Task: estimate the r2SCAN result for ScAlF6 in R-3, #148.
Answer: calculated least direct gap slope with log volume -3.13 eV and hydrostatic bulk modulus 16.5 GPa

Task: estimate the r2SCAN result for Cu2Au8In in C2/m, #12.
Answer: bulk modulus 140 GPa